crystal	space group	system	method	remark	result
NaLi3ZrSe4	No. 215	-	LDA+SOC	doubtful	hole conductivity effective mass (directional harmonic mean) 1.739 m_0
NaCa2BiO	No. 123	-	r²SCAN	-	E_f -1.8 eV per atom
Au2ZnSnTe4	No. 121	fixed Ag2ZnSnTe4 cell	BEEF-vdW	-	mean density of states in a window of roughly ±0.2 eV centred on EF 0.240 states/eV per atom
As4Se2S	No. 166	at a pressure of 1.5 GPa	r2SCAN+D3(BJ)	-	average volume per atom 21 Å3/atom